| Compound | Symmetry | System | Method | Remark | γ_surf [J m-2] |
|---|---|---|---|---|---|
| BiTaO4 | Cm | (010) surface, 5.9 Å film | DFT-r2SCAN | - | 0.54 |
| (112̄0) ordered In₀.₅Ga₀.₅O surface | R3̄m | thickness t = 9.0 Å | PBEsol+D3(BJ) | doubtful: it includes the strain energy of another functional's geometry | 1.63 |
| (0 0 1) Hf₂TiNi₂ surface | Immm | thickness t = 4.2 Å | PET-OMat-S (machine-learned potential) | - | 1.88 |
| (112̄0) Zr₆AlO surface | R3̄ | thickness t = 4.2 Å | DFT-PBEsol | - | 2.03 |